{"compound": "AtCaF", "system": "antimony substitutional on calcium (Sb_Ca) in a sheet, sublattice concentration 1/8", "method": "r²SCAN", "remark": "doubtful", "IP [eV]": 4.93}
{"compound": "S2SnSr", "space_group": "#11", "system": "(001) facet, 11.8 Å thick", "method": "HSE", "IP [eV]": 2.87}
{"compound": "AlO3V", "space_group": "#11", "system": "(100) facet, 14.7 Å thick", "method": "HISS", "remark": "not the ground state", "IP [eV]": 7.21}
{"compound": "HfS6VZr", "space_group": "#8", "system": "atomically thin sheet, 2 ML", "method": "r2SCAN+D3(BJ)", "remark": "doubtful", "IP [eV]": 6.33}
{"compound": "BeHg4Te5", "space_group": "#8", "system": "(010) facet, 6.7 Å thick", "method": "r²SCAN", "IP [eV]": 5.19}
{"compound": "AgI4Li2Na", "space_group": "#121", "system": "(100) facet, 16.5 Å thick", "method": "r²SCAN", "IP [eV]": 6.22}
{"compound": "ordered In0.75Ga0.25Se", "space_group": "#6", "system": "atomically thin sheet, 2 ML", "method": "rSCAN", "remark": "doubtful", "IP [eV]": 6.03}
{"compound": "Cs2MgSnTe4", "space_group": "#121", "system": "(100) facet, 13.6 Å thick", "method": "LAK", "IP [eV]": 5.51}
{"compound": "RbICl", "space_group": "P-1", "system": "(100) surface, 18.3 Å film", "method": "r2SCAN+D3(BJ)-ATM", "IP [eV]": 5.52}
{"compound": "AlNaSe2", "space_group": "#122", "system": "(110) facet, 7.0 Å thick", "method": "rev-vdW-DF2", "IP [eV]": 5.52}
{"compound": "AcLaS4", "system": "(010) surface slab, thickness ≈ 8 Å, indices referred to the ordered cell", "method": "SOGGA", "IP [eV]": 4.31}
{"compound": "ordered Mg0.2Zn0.8Se0.8Te0.2", "space_group": "#44", "system": "(010) facet, 4.1 Å thick", "method": "DFT-LDA", "IP [eV]": 5.77}
{"compound": "MgNi3F8", "space_group": "R-3m", "system": "sheet, 2 layers", "method": "rev-vdW-DF2", "IP [eV]": 7.42}
{"compound": "ordered HgS0.5Te0.5", "space_group": "#122", "system": "(110) facet, 6.6 Å thick", "method": "HSE", "IP [eV]": 5.65}
{"compound": "Cl6InMgV", "space_group": "#149", "system": "(11-20) facet, 9.5 Å thick", "method": "r2SCAN+rVV10", "IP [eV]": 6.31}
{"compound": "Ca2MoN3", "space_group": "#2", "system": "(001) facet, 11.8 Å thick", "method": "r2SCAN+D3(BJ)", "IP [eV]": 4.38}